Calculated properties

[HSE06] ordered Hf0.5Zr0.5O2 (#7), yttrium replacing zirconium complexed with a vacant oxygen site (YZr–VO), ordered alloy, lowest-energy configuration for each charge state (remark: the supercell may bias an open shell's anisotropy; not checked against measurements): CTL (+2/+1) referenced to the valence band edge, cell volume changed hydrostatically by -1.5% = 0.422 eV, CTL (+2/+1) referenced to the valence band edge, cell volume changed hydrostatically by +1.5% = 0.452 eV, (+2/+1) charge transition level above the VBM at -2% biaxial strain in the (001) plane = 0.429 eV, (+2/+1) charge transition level above the VBM at +2% biaxial strain in the (001) plane = 0.450 eV, Fermi level above EV at which the stable charge state changes between +2 and +1, at -1% strain under uniaxial stress along [100] = 0.470 eV, Fermi level above EV at which the stable charge state changes between +2 and +1, at +1% strain under uniaxial stress along [100] = 0.404 eV
[HSE06 on r2SCAN+rVV10 geometries] perovskite-phase SrHfO3 with 2 sodium substituted for strontium and 1 oxygen vacancy for every 8 formula units, most stable configuration found, stress-free, Pm symmetry (remark: not checked against measurements): calculated energy band gap = 4.27 eV
[HSE06-D3(BJ)//r2SCAN+rVV10] (111) surface of BaF2, reaction BaH* + F* → Ba vacancy + BaHF(g) at a top Ba atom (originally bonded to 7 F), 1.48 nm^2 surface supercell (remark: not checked against measurements): desorption energy (E_des) of the etch product = 5.80 eV
[r2SCAN with HSE06 band edges] rhombohedral lanthanum aluminate, tantalum interstitial (Ta_i), at the chemical-potential limit giving the lowest formation energy, Δμ(Ta) = 0 eV (elemental reference) (remark: a lower state may be missing; the guest may have taken a host atom's site; an unsure finite-size correction; not checked against measurements): charge-state +5 formation energy (EF at the VB maximum) = -7.98 eV, charge-state +4 formation energy (EF at the VB maximum) = -4.71 eV, formation energy with the Fermi level at midgap = 5.32 eV
[HSE06 on r2SCAN+rVV10 geometries] 2H-WS2 (P63/mmc) with a substitutional C_S density of 7.7×10²⁰ cm⁻³ (2.08% of the S sublattice), bulk layered compound, periodic impurities in the neutral charge state, lattice vectors from r2SCAN+rVV10 before doping, SOC off (remark: not checked against measurements; one dopant per cell can't show mixed charge states): number of delocalized host-band carriers per dopant atom = 0.00
[HSE06] interstitial H near the interface of nitrided SiO2 on 4H-SiC(11-20), 1.4 Å into the amorphous SiO2 from interface 1, bonded to 1 N at charge +1, bonded to 1 Si at charge -1 (remark: one site in one model; the H stays a proton, with its electrons on the stack's own atoms; this method missed its lab check): isotropic hyperfine coupling constant A_iso of the 29Si nucleus with the most spin density, charge state 0 = -955.0 MHz
[r2SCAN+rVV10] BF3 on the bare (10-10) surface of wurtzite ZnO, intact molecule, surface coverage 0.75 nm^-2 (remark: not checked against measurements): adsorption energy E_ads (negative = exothermic) = -1.90 eV
[rev-vdW-DF2 with HSE06 band edges] ordered Ga0.875Al0.125As (#216), gold replacing gallium (AuGa), ordered compound, not a random alloy, Wyckoff site 4a, 4 × As at d_avg = 2.46 Å, Δμi = 0 for every element i (relative to the pure element) (remark: not checked against measurements): formation energy with the Fermi level at midgap = 1.94 eV, energetically most favorable charge state, Fermi level halfway between VBM and CBM = -1 e
[HSE06] In dangling-bond defect (two In–As back bonds, one In–O) in the interfacial region of HfO2 on In-terminated InAs(001), 0.3 Å into the InAs from interface 1, the upper cation-terminated (001) face of InAs against HfO2, total charge 0, reaction: In• + NH3 → In-NH2 + H (remark: one path at one site in one model; the released atom ends up bonded, not free; not checked against measurements): activation energy for the reverse reaction, Ea,r = 0.92 eV
[BEEF-vdW on rescaled rev-vdW-DF2 geometries] subsurface interstitial N under the Mo(100) surface, 1.3 N atoms/nm², most stable site 2.15 to 4.3 Å deep (remark: the same calculation in rev-vdW-DF2 missed its lab check on pure metals; reference state: run without spin, though it may be magnetic): E_rel with respect to N_ads = 2.61 eV
[HSE06] zinc blende gallium arsenide, antisite gallium on the arsenic sublattice complexed with a vacant arsenic site (GaAs–VAs), total magnetic moment 0 μB for q = +1 and 1 μB for q = 0, metastable configuration at q = 0 (remark: such barriers missed their lab check, and real ones can be far lower): Eb,p (classical, CC diagram, q = 0 before capture) = 0.11 eV
[PBEsol on HSE06 geometries] cubic yttrium oxide (#206), hydrogen interstitial complexed with an oxygen interstitial (H_i–O_i), charge 0, spin 1/2, about C1 symmetry, nucleus: Y with 7 O at 2.25 to 2.47 Å, 2.47 Å from the atom with the most spin (remark: this charge is never the stable one): site spin magnetisation (Voronoi-cell integration) = 0.005 electrons
[r2SCAN+rVV10//rev-vdW-DF2] the reaction SiI3CH2CHCH2* → SiI2CH2CHCH2* + I* on Ni/Si-terminated NiSi(010) (axes b < a < c) (remark: not checked against measurements): ΔE_rxn (species adsorbed separately) = -1.87 eV
[r²SCAN] amorphous In-Ga-Zn oxide (In:Ga:Zn = 1:3:6), O atom (bonded to 1 In and 2 Ga; 3.49 Å from the defect) at an O vacancy with one H 2.4 Å away (charge -1; as H on metal; the missing O was bonded to 2 In, 1 Ga and 1 Zn; the metals nearest to the vacant site are In at 1.7 Å, Ga at 1.9 Å, Zn at 2.3 Å, In at 2.6 Å and Zn at 3.4 Å) (remark: not checked against measurements; a learned potential made the glass; it may ionize in a larger cell; metals trap two of the electrons, and in HSE06 such forms are almost never as stable as charge +1; without the cell's charged background, about 0.2 eV higher per unit of positive charge; with the core hole its sign may differ): O 1s XPS binding energy shift (initial-state approximation) referenced to the mean of all O sites in the defect-free film = 0.05 eV, O 1s binding energy shift without final-state effects, relative to the same atom in the absence of the defect = 0.07 eV
[r²SCAN] ditungsten carbide (#162), magnesium diffusing by the vacancy mechanism, substitutional on the W site, paired with V_W (remark: not checked against measurements; activation energies built on it missed their lab check): migration barrier within the (001) plane = 3.19 eV, upper limit on the migration energy for diffusion in all three dimensions = 3.30 eV, E_saddle,max (solute hops) − E_min (solute–vacancy pair) = 1.48 eV
[rev-vdW-DF2] the reaction Rh(acac)(CO)2* → Rh(CO)2* + acac* on Rh(100), acac: acetylacetonate (remark: this method missed its lab check): activation barrier relative to the adsorbed reactant = 1.06 eV, transition-state energy referenced to the vapour-phase reactant = -3.03 eV
[PW6B95-D3(BJ)//ωB97X-D3(BJ)] reactant complex of the gas-phase ligand exchange Cu(iPr-amd) + TiCl4 → CuCl + Ti(iPr-amd)Cl3, singlet; iPr-amd: N,N'-diisopropylacetamidinate (remark: not checked against measurements): enthalpy relative to the separated reactants at 298 K = -107.4 kJ mol⁻¹
[HSE06] diamond (carbon), substitutional magnesium atom complexed with a substitutional sulfur atom (MgC–SC), charge -1, spin 1/2, about Cs symmetry, nucleus: C with 3 C at 1.50 to 1.52 Å and 1 S at 1.84 Å, 1.84 Å from the atom with the most spin (remark: this charge is never the stable one; probably depends on the cell's size): ¹³C Fermi contact term a = 191 MHz, anisotropic ¹³C HFC A_aniso (A∥ = A_iso + 2A_aniso) = 17.8 MHz, site spin magnetisation (Voronoi-cell integration) = 0.167 electrons, s-orbital spin population in the atom's PAW sphere = 0.027 electrons, local p-channel spin population (PAW-sphere projection) = 0.099 electrons
[r2SCAN ΔSCF on r2SCAN+rVV10 geometries] zinc-blende ZnS(110) with a monolayer of H2S (one per top-layer Zn) that is one-third dissociated to SH and H, Cl atom (bonded to Mo; one of 2 alike) of intact adsorbed MoO2Cl2, θ = 0.82 nm⁻² (remark: its lab check passed, but had no case like this; the surface is metastable, as it has a lower form): binding energy Eb of the chlorine 2p3/2 level with respect to the vacuum level of the surface without adsorbates (calibrated to one measured line) = 203.52 eV
[r²SCAN] F-43m phase of BAs with Si-for-B substitution at 6.25% of the B positions (doping level 2.3×10²¹ cm⁻³), neutral dopants arranged periodically, fixed undoped r2SCAN cell, without spin-orbit interaction (remark: the same calculation in HSE06 missed its lab check): calculated band-gap change ΔEg for jellium electron doping of the pure host to the same carrier concentration = -0.019 eV, optical mass m_opt with the donors replaced by host atoms and jellium at the same free-electron count = 0.404 m_e, unscreened plasma frequency of the undoped host with the same number of electrons in a jellium background = 2.79 eV
[harmonic transition-state theory on r2SCAN+rVV10//rev-vdW-DF2] the reaction AlHF2* → AlHF* + F* on Al/Ru-terminated RuAl(110) (remark: the same calculation in rev-vdW-DF2 missed its lab check on barriers; the slab's lower magnetic state isn't used): decadic logarithm of the forward rate coefficient in s⁻¹ at 200 °C = 8.1, decadic logarithm of the forward rate coefficient in s⁻¹ at 300 °C = 9.2, decadic logarithm of the forward rate coefficient in s⁻¹ at 400 °C = 9.9, log10(k_rev/s⁻¹) at 300 °C, per site at unit coverages = 13.1, log10 of the fraction of gas-phase collisions with the surface that lead to reaction at 300 °C = 0.0
[HSE06 on r2SCAN geometries] amorphous indium zinc oxide with an atomic In:Zn ratio of 1:1, In atom (bonded to 5 O and 1 H; to 5 O without the defect; 2.16 Å from the defect) at interstitial H (charge -1; as H on metal; nearest metals In at 1.9 Å, Zn at 2.0 Å, In at 2.2 Å, In at 3.0 Å and In at 3.4 Å) (remark: such values missed their lab check, which had only other elements; a learned potential made the glass; usually not the lowest form at this charge; includes a lasting rearrangement of the glass): ¹¹⁵In C_Q = -198 MHz
[r2SCAN+rVV10] polar Pca2₁ phase of ZrO2 with 6.25 cat.% Sr and 6.25 cat.% Mo, cell relaxed to zero stress, single Zr28Sr2Mo2O64 SQS, all units switched together via the tetragonal structure: volume per cation site at the transition state = 34.73 Å^3, calculated energy band gap (at the transition state) = 2.43 eV
[rev-vdW-DF2] oxygen outdiffusion at the ruthenium (10-10) surface, most weakly bound atom of a 14.4 atoms/nm² O adlayer (10 per cell), the rest remaining adsorbed, from its most stable site at a depth of 2.15–4.3 Å to its most stable subsurface site within 2.15 Å of the surface (remark: not checked against measurements): overall energy barrier without zero-point correction = 1.33 eV, ZPE correction to Ea = -0.03 eV, kinetic prefactor (300 °C) = 9.1e+12 s⁻¹
[PBEsol] AlN(10-10) with 1 ML NH2 atop surface Al and 1 ML H atop surface N (one per site), band of the N-H stretch of NH bonded to three Al (one mode per cell) at the reacting site before the step N-H* + N-Hf(NH2)3* → (N)2Hf(NH2)2* + NH3 (earlier: HfCl4 binds at N-H and loses Cl as HCl, then NH3 replaces the grafted group's Cl with NH2, releasing HCl (three times)), supercell cross-section 0.9 nm² (remark: not checked against measurements; another conformer than in r2SCAN+rVV10; rough, from few k-points): IR intensity per cell summed over both in-plane directions = 7.0 km/mol
[HSE06 on r2SCAN+rVV10 geometries] AbbA BccB-stacked parallel GaSe bilayer, layers pressed together at 8 GPa, registry given from bottom to top, anions as capital letters (remark: not checked against measurements): calculated energy band gap = 1.97 eV
[HSE06] 4H-silicon carbide (#186), scandium replacing silicon complexed with the oxygen interstitial (Sc_Si–O_i), 4H polytype, charge +1, spin 1, on the quasi-cubic site of Si, about C1 symmetry, nucleus: Si with 4 C at 1.85 to 1.88 Å, 3.76 Å from the atom with the most spin (remark: the ground state is unsure; the isotropic part lacks core polarization): isotropic hyperfine constant a(²⁹Si) = 13.2 MHz, anisotropic ²⁹Si hyperfine constant b (A∥ = a + 2b) = -0.53 MHz
[CCSD(T) with a fixed core hole on r2SCAN+rVV10 geometries] gaseous fluorodimethylaluminium (AlMe2F), Al atom (bonded to F and 2 C), isolated molecule (remark: its lab check passed, but lacked some of these elements): aluminum 2p3/2 core-electron binding energy shift (ΔCEBE) from Al bonded to 3 Cl in gaseous AlCl3 = -2.13 eV
[r2SCAN-D4//ωB97X-D3(BJ)] gaseous PtMe3(NH2), name: amidotrimethylplatinum (remark: not checked against measurements): VIE = 8.13 eV, AIE = 7.39 eV, electron affinity at the fixed neutral geometry = 0.39 eV, adiabatic electron affinity EA_ad = 1.43 eV
[r²SCAN] aluminum arsenide (#216), tensile axis ∥ [221], all other σij = 0: strain perpendicular to both the pulling direction and [1-10] at 1% axial extension = -0.4 %, strain perpendicular to both the pulling direction and [1-10] at 2.5% axial extension = -0.9 %, strain perpendicular to both the pulling direction and [1-10] at 5% axial extension = -1.8 %, strain perpendicular to both the pulling direction and [1-10] at 7.5% axial extension = -2.7 %, strain perpendicular to both the pulling direction and [1-10] at 10% axial extension = -3.7 %, strain perpendicular to both the pulling direction and [1-10] at 12.5% axial extension = -4.6 %
[r²SCAN] a-InGaZnO4 obtained at a quenching rate of 270 K ps⁻¹, H atom (of a hydroxyl; nearest O at 0.979 and 2.06 Å; its O has Zn at 1.94 Å (which has 4 O), Zn at 2.03 Å (4 O), In at 2.49 Å (4 O)) at interstitial H (charge -1; as a hydroxyl; nearest metals Zn at 2.3 Å, Zn at 2.4 Å, In at 3.0 Å, Ga at 3.0 Å and In at 3.0 Å) (remark: such values missed their lab check, which had only other elements; a learned potential made the glass; metals trap two of the electrons, and in HSE06 such forms are almost never as stable as charge +1): NQCC C_Q for ²H = 0.257 MHz, electric field gradient asymmetry parameter = 0.02
[HSE06 on r2SCAN geometries] amorphous indium gallium zinc oxide with an atomic ratio of In:Ga:Zn = 1:4:1, Ga atom (bonded to 5 O; 3.36 Å from the defect) at interstitial H (charge +1; as a hydroxyl; nearest metals Zn at 2.5 Å, Ga at 2.6 Å, In at 2.6 Å, Ga at 2.8 Å and Ga at 2.8 Å) (remark: such values missed their lab check; a learned potential made the glass; includes a lasting rearrangement of the glass): C_Q(⁷¹Ga) = 5.7 MHz